When the L1_2 Al3Sc(111)/C/L1_2 Al3Sc(111) junction with 3.5 C atoms/nm² (lower layer first, close-packed directions parallel, aligned electrodes) is calculated with r2SCAN + Landauer transport (remark: this method missed its lab check on sharp joins of pure metals; an idealized interface; a lower structure may exist), the specific resistance is 1.13 fΩ m², the R̄ is 37.9 % and the areal Landauer conductance is 0.3353 ×10¹⁵ S/m².

When an S atom (bonded to H and C, and to Cu of the surface) of intact adsorbed EtSH on clean (111) surface of copper (at a coverage of 1.14/nm²) is calculated with r2SCAN ΔSCF on r2SCAN+rVV10 geometries (remark: its lab check passed, but had no case like this), the S 2p3/2 XPS peak position on a Fermi-referenced binding-energy scale calibrated with one measured line is 163.61 eV.

When TiO2:Gd,Ta (rutile, 1 Gd_Ti + 1 Ta_Ti in 8 f.u.) (most stable configuration found, fully relaxed cell, monoclinic Cm, parent rutile axes with a ≤ b, monodomain, constant strain, T = 0 K) is calculated with PBEsol (remark: the same calculation in r2SCAN+rVV10 missed its lab check; the cell is polar, so this may be a frozen ferroelectric's response; its symmetry isn't settled; undoped rutile TiO2 comes out much too soft), the large-signal permittivity along b over ±1 MV/cm is 102, the electric-field-induced polarisation at 1 MV/cm along the stiffer of +b and −b is 7.45 μC/cm2, the stored energy density U under an electric field of 1 MV/cm in the less polarizable sense along b is 3.34 J/cm³, the electric-field-induced polarisation under 1 MV/cm in the more polarisable sense of the b axis is 10.48 μC/cm2 and the b-axis energy storage density (ESD) at 1 MV/cm in the softer sense is 5.24 J/cm³.

When an O atom (bonded to 2 In and 2 Ga; 3.59 Å from the defect) at an O vacancy holding two H (charge +2; as one H on metal and a hydroxyl; the missing O was bonded to 1 In, 1 Ga and 2 Zn; nearest metals Ga at 1.7 Å, Zn at 2.1 Å, Zn at 2.3 Å, In at 2.8 Å and Ga at 3.5 Å) in amorphous 1:3:2 indium-gallium-zinc oxide is calculated with r²SCAN (remark: such values missed their lab check; a learned potential made the glass), the ¹⁷O quadrupolar coupling constant C_Q is -1.78 MHz and the quadrupolar asymmetry is 0.79.